DFT results

compound, symmetry, theory, E_f [eV/atom], experimental value
BiSc15Ta16O64, C2, r2SCAN, -3.41, -
holmium copper silicide (Ho3Cu7Si4), "C2/m, #12", r2SCAN, -0.52, -
Ti8Hg4CN3, P-3m1, r2SCAN, -1.03, -
praseodymium nickel antimonide (Pr5NiSb2), "Pbam, #55", r2SCAN+rVV10, -0.84, -
chromium phosphide (Cr12P7), "P-6, #174", r2SCAN+rVV10, -0.43, -
La3Lu2Ga3O12 garnet, -, r2SCAN, -3.21, -
Ru-Rh compound RuRh4, "I4/m, #87", r2SCAN, 0.01, -
scandium vanadium oxide (ScVO4), "P-1, #2", r2SCAN+U, -3.04, -
magnesium mercury sulfide (MgHg3S4), "P-43m, #215", r2SCAN+rVV10, -0.56, -
cubic TiC, -, r2SCAN, -0.98, formation enthalpy -184.5 kJ/mol (298.15 K)
lithium bismuth bromide (LiBiBr4), "C2/m, #12", r2SCAN+D4, -1.11, -
Ga4 S4 Si1, "Pa-3, #205", r2SCAN, -0.66, -
lanthanum nickel gallium silicide (La2Ni4GaSi3), "P-4m2, #115", r2SCAN, -0.73, -
niobium vanadium sulfide (Nb4VS8), "P6_3/mmc, #194", r2SCAN, -1.37, -
PrMgGe, P4/nmm, r2SCAN, -0.69, -
lanthanum vanadium silicide (La16VSi11), "P-4, #81", PBEsol, -0.52, -
Ac-Pt-Tl compound Ac7Pt5Tl, "Cmcm, #63", r2SCAN, -1.09, -
Sb2 Se3, "Pnma, #62", HSE06+D3, -0.28, "formation enthalpy -127.6 kJ/mol, or -0.2645 eV/atom (orthorhombic, 298 K)"
La-Mg-Pd compound LaMgPd, "P-62m, #189", PBEsol, -0.62, -
Sb1 Se4 Y6, "Cmcm, #63", r2SCAN+rVV10, -1.75, -
Sc-Co-Zn compound ScCo4Zn8, "I4/mmm, #139", r2SCAN, -0.15, -
double perovskite Ba2HoNbO6, -, r2SCAN, -3.42, -
Cl2 Ge1 S1, "Pnna, #52", r2SCAN+rVV10, -0.86, -
Ag-Au-Sn compound AgAu4Sn, "C2/m, #12", r2SCAN, -0.03, -
magnesium rhodium zinc boride (Mg2Rh5ZnB2), "P4/mbm, #127", r2SCAN, -0.63, -
Ir8 La16 Ni7 O48 Zn1, "P-1, #2", r2SCAN+U, -2.50, -
samarium platinum oxide (Sm2PtO4), "Cmce, #64", r2SCAN, -2.83, -
PdP, P63/mmc, r2SCAN, -0.27, -
LiNi4O5, C2/m, r2SCAN, -1.30, -
Tb-Cu-Al compound TbCu2Al3, "P6/mmm, #191", r2SCAN, -0.49, -
C2 O6 Ti1, "R-3, #148", r2SCAN+rVV10, -2.00, -
Ru3Ir5, I-4m2, r2SCAN, -0.05, -